hydroxylated cubic bixbyite In<sub>2</sub>O<sub>3</sub>(111) (initial bridging OH density 3.4 nm⁻²) at an adsorbed HCl coverage of 3.4 nm⁻², simulation cell with a 1.78 nm² cross-section parallel to the surface by HSE06//r2SCAN+rVV10 (remark: a rebuilt layer, which a real surface needn't reach) → highest occupied level of the slab's upper half (relative to vacuum) -8.04 eV, lowest unoccupied level of the slab's upper half (relative to vacuum) -5.13 eV
reconstructed hydroxylated hexagonal La<sub>2</sub>O<sub>3</sub>(0001) (OH-terminated) with 0.8 OH/nm² replaced by F, simulation cell with a 1.20 nm² cross-section parallel to the surface by HSE06//r2SCAN+rVV10 → highest occupied level of the slab's upper half (relative to vacuum) -5.31 eV, lowest unoccupied level of the slab's upper half (relative to vacuum) -0.77 eV
SiO<sub>2</sub>(0001) (α-quartz, initially bare, Si-O-Si terminated) after O → 2 Cl substitution at 7.0 sites/nm², simulation cell with a 1.44 nm² cross-section parallel to the surface by HSE06//r2SCAN+rVV10 (remark: a rebuilt layer, which a real surface needn't reach) → highest occupied level of the slab's upper half (relative to vacuum) -8.92 eV, lowest unoccupied level of the slab's upper half (relative to vacuum) -1.51 eV
(010)-oriented β-Ga<sub>2</sub>O<sub>3</sub> with a hydroxylated surface (5.8 terminal and 5.8 bridging OH/nm² before exchange) on which chlorine has displaced 2.9 OH/nm², simulation cell with a 1.37 nm² cross-section parallel to the surface by r2SCAN+rVV10 → highest occupied level of the slab's upper half (relative to vacuum) -7.79 eV, lowest unoccupied level of the slab's upper half (relative to vacuum) -4.34 eV
initially clean m-HfO<sub>2</sub>(001) after O → 2 Cl exchange at 0.9 O/nm² (rearranged structure), simulation cell with a 1.05 nm² cross-section parallel to the surface by r2SCAN+rVV10 → highest occupied level of the slab's upper half (relative to vacuum) -8.20 eV, lowest unoccupied level of the slab's upper half (relative to vacuum) -3.45 eV
HCl/AlN(10-10) (6.5 molecules nm⁻² adsorbed on the clean surface), simulation cell with a 0.93 nm² cross-section parallel to the surface by HSE06//r2SCAN+rVV10 → highest occupied level of the slab's upper half (relative to vacuum) -7.63 eV, lowest unoccupied level of the slab's upper half (relative to vacuum) -2.73 eV
Si(111), with one Cl on each top Si atom, after adsorbing 5.2 Cl per nm², 1.15 nm² cell by r2SCAN+rVV10 (remark: a rebuilt layer, which a real surface needn't reach; this method missed its lab check on level shifts) → highest occupied level of the slab's upper half (relative to vacuum) -6.20 eV, lowest unoccupied level of the slab's upper half (relative to vacuum) -4.96 eV
surface formed by adsorbing HBr on bare rutile TiO<sub>2</sub>(110) at an areal density of 3.5 nm⁻², simulation cell with a 1.15 nm² cross-section parallel to the surface by r2SCAN+rVV10 (remark: sensitive to the slab's thickness) → highest occupied level of the slab's upper half (relative to vacuum) -7.21 eV, lowest unoccupied level of the slab's upper half (relative to vacuum) -5.67 eV
HCl/InP(110) (4.1 molecules nm⁻² adsorbed on the clean surface), simulation cell with a 1.47 nm² cross-section parallel to the surface by HSE06//r2SCAN+rVV10 (remark: r2SCAN+rVV10 missed its lab check on level shifts) → highest occupied level of the slab's upper half (relative to vacuum) -6.90 eV, lowest unoccupied level of the slab's upper half (relative to vacuum) -4.94 eV
originally pristine β-phase Si<sub>3</sub>N<sub>4</sub>(10-10) surface that has adsorbed 3.0 HCl per square nanometer, simulation cell with a 1.32 nm² cross-section parallel to the surface by r2SCAN+rVV10 (remark: a rebuilt layer, which a real surface needn't reach) → highest occupied level of the slab's upper half (relative to vacuum) -5.85 eV, lowest unoccupied level of the slab's upper half (relative to vacuum) -2.39 eV
HCl/MgO(100) (2.8 molecules nm⁻² adsorbed on the clean surface), simulation cell with a 1.41 nm² cross-section parallel to the surface by r2SCAN+rVV10 (remark: a rebuilt layer, which a real surface needn't reach) → highest occupied level of the slab's upper half (relative to vacuum) -7.13 eV, lowest unoccupied level of the slab's upper half (relative to vacuum) -2.18 eV
amorphous InGaZnO<sub>4</sub> with OH (rearranged, 0.9 HF adsorbed per nm²), simulation cell with a 1.16 nm² cross-section parallel to the surface by r2SCAN+rVV10 (remark: one patch of a glass that a learned potential made) → highest occupied level of the slab's upper half (relative to vacuum) -6.52 eV, lowest unoccupied level of the slab's upper half (relative to vacuum) -4.33 eV
4H-SiC(0001), with one H on each top Si atom, after adsorbing 12.2 H per nm², simulation cell with a 0.98 nm² cross-section parallel to the surface by r2SCAN+rVV10 (remark: a rebuilt layer, which a real surface needn't reach; on the hexagonally stacked one of this polytype's two terraces; this method missed its lab check on level shifts) → highest occupied level of the slab's upper half (relative to vacuum) -6.16 eV, lowest unoccupied level of the slab's upper half (relative to vacuum) -3.01 eV
initially bare Si0.5Ge0.5(100), with buckled dimers (p(2×2)), after adsorbing 3.3 HF per nm², 1.23 nm² cell by HSE06//r2SCAN+rVV10 (remark: one random arrangement of the alloy; r2SCAN+rVV10 missed its lab check on level shifts) → highest occupied level of the slab's upper half (relative to vacuum) -5.97 eV, lowest unoccupied level of the slab's upper half (relative to vacuum) -4.25 eV
initially clean bixbyite Y<sub>2</sub>O<sub>3</sub>(111) with 4.6 O atoms per nm² each replaced by 2 Cl, simulation cell with a 1.94 nm² cross-section parallel to the surface by r2SCAN+rVV10 (remark: a rebuilt layer, which a real surface needn't reach) → highest occupied level of the slab's upper half (relative to vacuum) -7.57 eV, lowest unoccupied level of the slab's upper half (relative to vacuum) -3.14 eV
α-MoO<sub>3</sub>(010) (initially bare) at a coverage of 10.8 HF/nm², simulation cell with a 1.29 nm² cross-section parallel to the surface by r2SCAN+rVV10 (remark: a rebuilt layer, which a real surface needn't reach; the slab may be too thin) → highest occupied level of the slab's upper half (relative to vacuum) -8.70 eV, lowest unoccupied level of the slab's upper half (relative to vacuum) -6.30 eV
hydroxylated rutile SnO2(110), with 4.7 terminal OH and 4.7 bridging OH per nm², after adsorbing 1.6 HF per nm², 1.29 nm² cell by HSE06//r2SCAN+rVV10 (remark: sensitive to the slab's thickness) → highest occupied level of the slab's upper half (relative to vacuum) -8.30 eV, lowest unoccupied level of the slab's upper half (relative to vacuum) -4.93 eV